## single Cu adatom on Cu(100) with 25% of the surface-layer atoms replaced by W
GGA-PBEsol results
remark: the added element's arrangement is assumed
shortest adatom–Cu bond length at the saddle point of the hop with the lowest activation energy: 2.32 Å
vertical distance above the clean surface's outermost atom at the saddle of the minimum-barrier hop: 1.87 Å
atoms-in-molecules (AIM) charge at the saddle point of the minimum-barrier hop: -0.09 e
abs(μ$_{spin}$) on the adatom (Hirshfeld, easiest-hop saddle): 0.00 μ_B